Calculated properties

[HSE06 on r²SCAN+rVV10 geometries] Ca/W co-substituted Pca2₁ Hf0.5Zr0.5O2 (Ca on 3.12% of cation sites, W on 3.12% of cation sites), fully relaxed, one Hf15Zr15CaWO64 SQS, uniform shift-across (SA) switching path through Pbcm, O passing through the cation planes (remark: not checked against measurements): energy barrier for polarization reversal = 177.2 meV per formula unit
[DD-PBE0 on HSE06 geometries] monoclinic ZrO2 (space group P21/c), Hf on Zr's site next to La on Zr's site, charge 0, spin 1/2, about C1 symmetry, nucleus: Zr with 7 O at 2.03 to 2.33 Å, 3.9 Å from the atom with the most spin (remark: a lower, rearranged state exists; the isotropic part lacks core polarization): ⁹¹Zr dipolar hyperfine term T (A∥ = a_iso + 2T) = -3.51 MHz
[HSE06 (partly with r²SCAN force constants) + T-matrix and Boltzmann transport] cubic diamond (carbon), substitutional I, q = +2, 1 unpaired spin, defect density 1e20 cm⁻³, without phonon-carrier scattering (remark: the same calculation in r2SCAN missed its lab check on dopants that give free carriers; leaves out scattering by the defect's spin or reorientation; from a small supercell, whose images affect the defect strongly): mean rate of pure mass-difference scattering of phonons by defects at 4 THz = 7.0 ns⁻¹, mean rate of pure mass-difference scattering of phonons by defects at 6 THz = 140 ns⁻¹, mean rate of pure mass-difference scattering of phonons by defects at 8 THz = 900 ns⁻¹, mean rate of pure mass-difference scattering of phonons by defects at 12 THz = 100 ns⁻¹, mean rate of pure mass-difference scattering of phonons by defects at 16 THz = 60 ns⁻¹, mean rate of pure mass-difference scattering of phonons by defects at 24 THz = 75 ns⁻¹
[GGA-PBEsol] perovskite CaTiO3 with 2 Na for Ca and 1 O vacancy in 8 formula units, lowest arrangement found, stress-free, space group P1, pseudocubic axes a ≤ b ≤ c, single domain at 0 K and fixed strain (remark: the same calculation in r2SCAN+rVV10 missed its lab check; the perovskite cell's tilts and polarity may come from its cation order; the cell is polar, so this may be a frozen ferroelectric's response; r2SCAN+rVV10 overestimates undoped CaTiO3's permittivity): smallest principal value of the zero-frequency dielectric tensor = 55.4, intermediate principal static dielectric constant = 97.6, largest principal static dielectric constant = 131
[r²SCAN] interstitial F at the coincidence interface of Al3Sc(111) with N-terminated wurtzite AlN(000-1), most stable site, one solute atom per 1.16 nm², matched at 4:13 surface cells, rotated by 13.9°, AlN strained by 3.2% and 3.2% (remark: an idealized interface, with no sites tried inside the AlN): solute-to-nearest-Al distance for the F solute = 2.05 angstrom, solute-to-nearest-N distance for the F solute = 2.58 angstrom, Bader charge on the F solute atom = -1.05 e, volume of the Voronoi polyhedron around the F solute = 12.2 Å^3
[r²SCAN] Zn-substituted InAlP2 (P-4m2, 12.5% of the In sublattice, dopant concentration 1.4×10²¹ cm⁻³), ordered-alloy model without spin-orbit coupling, periodic arrangement of neutral dopant atoms, undoped bulk r2SCAN cell dimensions (remark: not checked against measurements): depth of the Fermi level below the VBM (pristine host, same hole density, compensating jellium) = 0.293 eV
[r²SCAN+rVV10] one F atom on free-standing graphene with one divacancy (V2), at the landing position (remark: the spin state depends on the k-mesh): magnetic moment from the integrated net spin density = 0.00 Bohr magnetons
[rev-vdW-DF2] reaction Ru(CH2CHCHCH2)(PhEt)* → Ru(cyclo[C(CHCH3)CHCHCHCHCH])(CH2CHCHCH2)* + H* on Ru(0001) precovered with 1.3 PhEt per nm², 1.59 nm² cell, PhEt: ethylbenzene: zero-point energy correction to the forward activation energy = -0.13 eV
[HSE] a-SiO2-coated a-InGaZnO4 (model structure 2), In atom (bonded to 5 O at 2.05 to 2.21 Å; 5.7 Å from the defect's centre; 3.4 Å into the amorphous InGaZnO4 from the interface) at an O vacancy with added H (charge +3; 0.6 Å into the amorphous InGaZnO4 from the interface) in a stack (remark: one small model of the interface; includes a wider rearrangement of the stack; atoms move off their sites; the passivant doesn't stay bonded at the defect): q_IAO(In) in the ground state = 1.24 e
[r²SCAN] substitutional P on the Ni site at the coincidence-site interface of Si-terminated NiSi2(111) and Ta-terminated WC-structured TaN(0001), 1 solute per 0.88 nm², 7:12 surface unit cell match, twist angle 10.9°, TaN strain -1% and -1% (remark: not checked against measurements; an idealized interface, with no sites tried inside the TaN; the solute relaxes over 1 Å off that site): solute segregation energy to the energetically preferred site from a substitutional site in bulk NiSi2 (negative if bound) = -1.58 eV
[r²SCAN] hafnium nitride (space group Fm-3m), one Ar atom captured by the Hf monovacancy, Ar neighbors: 6 N + 12 Hf, incl. vacancy formation energy, μ(Ar) from Ar(g), μ(Hf) from elemental Hf (remark: not checked against measurements): solution energy without ZPE correction = 7.10 eV, heat of solution with zero-point correction = 7.16 eV
[PBEsol on r²SCAN geometries] interstitially incorporated Ni in amorphous MgAl2O4, average of the lowest-energy sites of the cells (remark: not checked against measurements; a learned potential made the glass; inside a band): (1−/0) CTL above the VBM = 3.73 eV
[r²SCAN] Y2O3 (space group Ia-3), bixbyite-type structure, in tension along [100], other stresses relaxed: smallest Christoffel matrix eigenvalue ρv² over all directions at 12.5% tensile strain = 24.6 GPa, smallest Christoffel matrix eigenvalue ρv² over all directions at 17.5% tensile strain = 14.8 GPa
[HSE] rhombohedral lanthanum aluminate, substitutional Cu impurity at the Al site (remark: this charge state isn't settled): nearest-neighbour distance dNN of Cu (neighbour: O), charge +2 = 1.86 angstrom, Cu displacement from the ideal lattice site, charge state +2 = 0.00 angstrom, nearest-neighbour distance dNN of Cu (neighbour: O), charge +1 = 1.85 angstrom, Cu displacement from the ideal lattice site, charge state +1 = 0.00 angstrom, nearest-neighbour distance dNN of Cu (neighbour: O), charge 0 = 1.95 angstrom, Cu displacement from the ideal lattice site, charge state 0 = 0.00 angstrom
[CCSD(T)//ωB97X-D3(BJ)] the gas-phase ligand exchange PtH(CH3)2Cp + SiH4 → PtH2(CH3)Cp + SiH3CH3 (remark: not checked against measurements): 298 K reaction enthalpy = -57.4 kJ mol⁻¹
[rev-vdW-DF2] the reaction SiH(CH3)3* → Si(CH3)3* + H* on Ir(111) precovered with 7.8 Si per nm², 1.03 nm² cell (remark: this method missed its lab check on clean surfaces' barriers): transition-state energy relative to the adsorbed reactant = 0.29 eV, apparent activation energy relative to the gas-phase reactant = -0.11 eV
[r²SCAN+rVV10] polar orthorhombic (Pca21) Hf0.5Zr0.5O2 with Sc on 12.5% of the cation sites and compensating vacancies on 3.12% of the O sites, (001) film at +2% biaxial strain, one quasi-random Hf14Zr14Sc4O62 cell, uniform polarization reversal with the polar and spacer layers swapping roles: mean distance moved by the anions relative to the cations = 0.441 angstrom, mean effective charge of an anion over its switching displacement = -1.87 e
[DD-r²SCAN] monoclinic HfO2 (space group P21/c), Si on Hf's site next to a vacancy of O, on the O site with 3 Hf neighbours at a mean 2.08 Å, net spin 1 μB at charge +1 and 0 μB at charge 0, in a metastable form at charge 0 (remark: one charge is never the lowest (negative U); such values missed their lab check): reorganisation energy λ for q = +1, starting at the q = 0 equilibrium geometry = 1.50 eV, Huang–Rhys factor on the q = +1 potential energy surface, starting from the q = 0 structure = 46, effective phonon energy at charge +1, +1/0 configuration coordinate = 28 meV, reorganisation energy λ for q = 0, starting at the q = +1 equilibrium geometry = 1.13 eV, Huang–Rhys factor on the q = 0 potential energy surface, starting from the q = +1 structure = 37, effective phonon energy at charge 0, +1/0 configuration coordinate = 25 meV
[transition-state theory on PBEsol] isolated Ag adatom on V(110) (remark: the same calculation in r2SCAN+rVV10 missed its lab check on barriers): single-path hopping rate in the most favorable direction at 25 °C = 7.7e+08 s⁻¹, single-path hopping rate in the most favorable direction at 100 °C = 3.4e+09 s⁻¹, single-path hopping rate in the most favorable direction at 250 °C = 1.8e+10 s⁻¹, single-path hopping rate in the most favorable direction at 400 °C = 4.6e+10 s⁻¹
[transition-state theory on rev-vdW-DF2//r²SCAN+rVV10] amorphous SiO2 surface bearing 1.4 free OH groups per square nanometer, etch step (*O)2SiF2 + H2O(g) → (*O)SiF2(OH) + *OH (H2O breaking the Si-O back bond; once the site has reacted with 1 HF), at the Si atom initially bonded to two F (1.58, 1.58 Å) and two O (1.59, 1.61 Å), 1.61 Å bond cleaved, 1.45 nm² surface cell (remark: r2SCAN+rVV10 missed its lab check on barriers; one patch of a glass that a learned potential made; one site of one small amorphous model; the surface is metastable, as it has a lower form): common logarithm of the rate in s⁻¹ per empty site for crossing the barrier from the gas at 1 Torr and 25 °C = -9.1, common logarithm of the rate in s⁻¹ per empty site for crossing the barrier from the gas at 1 Torr and 250 °C = -4.5, common logarithm of the rate in s⁻¹ per empty site for crossing the barrier from the gas at 1 Torr and 600 °C = -1.9, log₁₀ of the surface reaction rate constant k (s⁻¹) from the adsorbed state at 25 °C = -4.9, log₁₀ of the surface reaction rate constant k (s⁻¹) from the adsorbed state at 250 °C = 2.3, log₁₀ of the surface reaction rate constant k (s⁻¹) from the adsorbed state at 600 °C = 6.1
[unimolecular rate theory on ωB97M-V//PBE0-D3(BJ)] gaseous cyclo[CH2CH2CHCHCHCHCHCH], 10 Pa in 100 Pa of N2 (remark: this method missed its lab check on main-group rates; faster routes may be missing): log10 of an upper bound on the summed rates of all one-step unimolecular decomposition channels in s⁻¹ at 100 °C = -17.1, log10 of an upper bound on the summed rates of all one-step unimolecular decomposition channels in s⁻¹ at 200 °C = -9.9, log10 of an upper bound on the summed rates of all one-step unimolecular decomposition channels in s⁻¹ at 300 °C = -5.3, log10 of an upper bound on the summed rates of all one-step unimolecular decomposition channels in s⁻¹ at 400 °C = -2.0, T at which k_uni,max = 0.01 s⁻¹ (upper bound, all one-step unimolecular decomposition channels) = 400 °C
[r²SCAN+rVV10//rev-vdW-DF2] the reaction MoCp(CO)2(NO)* → Mo(CO)2(NO)* + (Cp)* on Mo(110) precovered with 6.8 O per nm², 1.75 nm² cell (remark: the same calculation in rev-vdW-DF2 missed its lab check on clean surfaces' barriers; an adsorbed state may be short-lived; DFT didn't follow the whole path; the saddle is mainly another motion than the bond's breaking): transition-state energy relative to the adsorbed reactant = 3.64 eV
[r²SCAN-D4//ωB97X-D3(BJ)] gas-phase W(PF3)3⁺ production via e⁻ + W(PF3)4 → W(PF3)3⁺ + PF3 + 2e⁻ (remark: not checked against measurements): minimum energy thermochemically required for the reaction at 0 K = 10.03 eV
[G0W0@ωB97X-D3(BJ)//ωB97X-D3(BJ)] gaseous Mo(iPr)Cl5, name: pentachloro(isopropyl)molybdenum (remark: not checked against measurements): binding energy of the occupied level numbered 1 from the HOMO, degenerate sets counted once = 9.6 eV, binding energy of the occupied level numbered 2 from the HOMO, degenerate sets counted once = 10.3 eV, binding energy of the occupied level numbered 3 from the HOMO, degenerate sets counted once = 10.5 eV, binding energy of the occupied level numbered 4 from the HOMO, degenerate sets counted once = 10.9 eV, binding energy of the occupied level numbered 5 from the HOMO, degenerate sets counted once = 11.2 eV, binding energy of the occupied level numbered 6 from the HOMO, degenerate sets counted once = 11.9 eV
[harmonic transition-state theory on optB88-vdW//rev-vdW-DF2] the reaction MoO2Cl2* + Si* → MoO2Cl* + SiCl* on Si-terminated Mo3Si(110) precovered with 11.8 O per nm², 1.35 nm² cell (remark: the same calculation in rev-vdW-DF2 missed its lab check on clean surfaces' barriers; the surface itself rearranges; the layer rearranges into a higher form than its reference, and a lower one may exist; it may split as it lands; the layer has a lower arrangement that the search missed; the barrier may be too high, as the path starts above the reactants' lowest state): base-10 logarithm of the per-site forward rate constant in s⁻¹ at 200 °C and unit coverages = -26.0, base-10 logarithm of the per-site forward rate constant in s⁻¹ at 300 °C and unit coverages = -19.1, base-10 logarithm of the per-site forward rate constant in s⁻¹ at 400 °C and unit coverages = -14.3
[r²SCAN] gallium arsenide (space group F-43m), germanium on the gallium site at the undissociated screw dislocation, Burgers vector 1/2⟨110⟩, line along ⟨110⟩, core structure: glide set, reconstructed with a double period, one defect per 16.0 Å of line (remark: not checked against measurements): ε(+1/0) − E_VBM,bulk at the core = 0.43 eV, ε(0/-1) − E_VBM,bulk at the core = 0.70 eV
[harmonic transition-state theory on RPBE//rev-vdW-DF2] the reaction SiH2I2* → SiHI2* + H* on Ni/Si-terminated NiSi(111) precovered with 0.6 iPr-dad per nm², 1.54 nm² cell, iPr-dad: 1,4-diisopropyl-1,4-diazabutadiene (remark: a lower path, on which other bonds change too, may exist; further bonds break past the saddle): log10 of the backward rate constant in site⁻¹ s⁻¹ at 300 °C and unit coverages = -0.8, log10 of the probability of reaction per impinging gas molecule at 300 °C, provided the layer does not block it = -9.6
[HSE06 on r²SCAN geometries] amorphous phase of In-Ga-Zn-O with 2:3:1 cation stoichiometry, Zn atom (bonded to 4 O at 1.90 to 1.97 Å), undefected host, quenched structure no. 3 (remark: such values missed their lab check; a learned potential made the glass): ⁶⁷Zn quadrupolar coupling constant C_Q = 24.1 MHz
[HSE06//r²SCAN+rVV10] initially clean α-MoO3(010) surface after adsorption of 3.1 HBr molecules per nm², 1.29 nm^2 surface supercell (remark: a rebuilt layer, which a real surface needn't reach; the slab may be too thin): VBM of the upper half of the slab vs. vacuum = -7.20 eV, LUMO level of the upper half of the slab relative to vacuum = -6.21 eV
[B3LYP-D4/C-PCM] third intermediate in the aqueous cleavage of the Ge-N bond of GeF3-NHGe(OH)3 (a cluster model of the oxidised surface of a nitride of Ge) by HF with H3O⁺, 3 further explicit waters, etchant at 1 mol/L, its parts already together, associative path; at this point: adduct: Ge–N distance to the leaving group = 2.036 angstrom, interatomic distance between Ge and O in the new bond = 1.954 angstrom, ∠(new bond, bond to LG) = 88 °
[r²SCAN] amorphous phase of In-Ga-Zn-O with 1:4:1 cation stoichiometry, O atom (bonded to 1 In and 2 Ga; 2.77 Å from the defect) at interstitial H (charge -1; as H on metal; nearest metals Ga at 1.5 Å, Ga at 2.6 Å, Ga at 2.6 Å, In at 2.9 Å and Zn at 3.2 Å) (remark: such values missed their lab check; a learned potential made the glass; usually not the lowest form at this charge; includes a lasting rearrangement of the glass): electric quadrupole coupling constant C_Q of the O-17 nucleus = 3.54 MHz, ηQ = 0.43
[rev-vdW-DF2] Co(CO)3(NO) on Co/Si-terminated CoSi(100) with 4.3 preadsorbed I atoms/nm², cell cross-section 1.17 nm^2 (remark: the surface itself rearranges; an adsorbed state may be short-lived): adsorbate net charge from Bader charge analysis = -1.95 e, change in work function due to adsorption = -0.01 eV, highest harmonic wavenumber of the adsorbate = 2037 cm-1